Crystal	Symmetry	System	Functional	Remark	Defect formation energy [eV]
tetragonal lead titanium oxide	-	neutral antisite Pb on the Ti sublattice (PbTi), 30-atom cell, from the pure elements	DFT-PBE	doubtful: it includes the strain energy of another functional's geometry	8.34
TiSi5C6	P3m1, trigonal	neutral antisite Si on the C sublattice (SiC) (site 4 of 6), 48-atom cell, from the pure elements	DFT-PBE	doubtful: it includes the strain energy of another functional's geometry	4.39
FeCoPtNi	P4/mmm	neutral Ni-on-Pt antisite, 32-atom cell, from the pure elements	DFT-PBE	-	0.16
beta-trilithium antimonide	-	neutral interstitial H (H_{i}), 32-atom cell, Sb-rich	DFT (LDA)	-	0.95
WMoS2Te2	P3m1	neutral S vacancy (next to 3 Mo), 24-atom cell, from the pure elements	rev-vdW-DF2	-	3.63
Ge6Si	C2/m, monoclinic	neutral vacant Ge site (VGe) (site 6 of 6), 56-atom cell, Si-rich	PW91	doubtful: it includes the strain energy of another functional's geometry	2.01
SnTiS3Te	P3m1, trigonal	neutral interstitial Te (Te_{i}), 24-atom cell, from the pure elements	optB88-vdW	doubtful: it includes the strain energy of another functional's geometry	2.98
barium titanium oxide	C2221, orthorhombic	neutral interstitial Ti (Ti_{i}), 30-atom cell, from the pure elements	MACE-MPA-0 (machine-learned potential)	-	2.87
CrMo3N4	P-3m1, trigonal	neutral interstitial N (N_{i}), 32-atom cell, from the pure elements	MACE-MPA-0 (machine-learned potential)	-	2.72
Ta5Zr2C7	P-1, triclinic	neutral vacant C site (VC) (site 3 of 4), 28-atom cell, from the pure elements	DFT-PBE	doubtful: it includes the strain energy of another functional's geometry	0.55
tungsten disulphide	-	neutral vacant S site (VS) in a sheet, 36-atom cell, W-rich	DFT-PBEsol	doubtful: it includes the strain energy of another functional's geometry	1.98
boron monophosphide	I-4m2, tetragonal	neutral vacant B site (VB), under +1.6% of biaxial strain in the (001) plane, 32-atom cell, P-rich	PET-OMat-S+D3(BJ) (machine-learned potential)	-	3.06
zircon-type lutetium vanadate	-	neutral vacant vanadium site (Va_{V}), 36-atom cell, from the pure elements	DFT-r2SCAN	-	17.36
cesium hexachlorohafnate	Fm-3m, cubic	neutral vacant Hf site (VHf), 36-atom cell, from the pure elements	PET-OMat-S (machine-learned potential)	-	12.90
ordered In0.2Ga0.4Al0.4N	R3m, rhombohedral	neutral vacant Ga site (VGa) (site 2 of 2), 30-atom cell, from the pure elements	MACE-MPA-0 (machine-learned potential)	-	6.69
CoNi3Pd4	R-3m	neutral Ni-on-Co antisite, 32-atom cell, from the pure elements	DFT-PBEsol	-	-0.15
MgScGaO4	R3m	neutral Sc vacancy, 28-atom cell, from the pure elements	DFT-PBEsol	-	13.68
WHfCN	P3m1, trigonal	neutral vacant N site (VN), 36-atom cell, from the pure elements	LAK	doubtful: it includes the strain energy of another functional's geometry	3.78
Al2GaScO6	R3, rhombohedral	neutral vacant O site (VO) (site 2 of 2), 40-atom cell, from the pure elements	SevenNet-0+D3(BJ) (machine-learned potential)	-	7.08
AlInHgTe4	I-4, tetragonal	neutral antisite Te on the In sublattice (TeIn), 35-atom cell, from the pure elements	SevenNet-0+D3(BJ) (machine-learned potential)	-	1.18
ZnMg6S7	R-3m, rhombohedral	neutral vacant S site (VS) (site 3 of 4), 42-atom cell, from the pure elements	DFT-PBE	-	4.14
Al3Ga2InN6	P3m1, trigonal	neutral vacant Al site (VAl) (site 3 of 3), 36-atom cell, from the pure elements	SevenNet-0 (machine-learned potential)	-	8.51
ordered WS1.25Se0.75	P3m1, trigonal	neutral vacant Se site (VSe) (site 2 of 3), 36-atom cell, from the pure elements	DFT-PBE	doubtful: it includes the strain energy of another functional's geometry	2.25
molybdenum	-	neutral interstitial H (H_{i}), 32-atom cell, from the pure elements	r2SCAN+SOC	doubtful: it includes the strain energy of another functional's geometry	0.57
ordered Zr0.5Ti0.5N	R-3m, rhombohedral	neutral vacant N site (VN) (next to 6 Ti), 32-atom cell, from the pure elements	DFT-PBE	-	2.45
argutite (germanium oxide)	-	neutral vacant Ge site (VGe), 24-atom cell, Ge-rich	MACE-MPA-0 (machine-learned potential)	-	10.69
ordered Si0.5Ge0.5	P-3m1, trigonal	neutral antisite Ge on the Si sublattice (GeSi), 36-atom cell, Si-rich	DFT (LDA)	doubtful: it includes the strain energy of another functional's geometry	-0.16
Al2GaIn3P6	P-4m2, tetragonal	neutral antisite In on the Al sublattice (InAl), 24-atom cell, from the pure elements	DFT-PBE	-	0.81
MgZnO2	P-4m2	neutral Zn vacancy, 32-atom cell, from the pure elements	DFT (LDA)	doubtful	6.53
FeB-type titanium monosilicide	-	neutral vacant Si site (VSi), 32-atom cell, Si-rich	PET-OMAD-S (machine-learned potential)	-	2.49
ordered CdSi0.5Ge0.5As2	I-4, tetragonal	neutral antisite As on the Cd sublattice (AsCd) (site 1 of 2), 32-atom cell, from the pure elements	DFT-r2SCAN	-	2.20
MoWNbSi6	I4mm, tetragonal	neutral vacant Si site (VSi) (next to 4 Mo, 5 Si and 1 W), 36-atom cell, from the pure elements	PET-OMAD-S (machine-learned potential)	-	2.72